{"compound": "KAuICl", "space_group": "Cm", "method": "MS-B86bl", "alloy formation enthalpy from the R-3m parent compounds KAuCl2 and KAuI2 [meV per atom]": 6.477}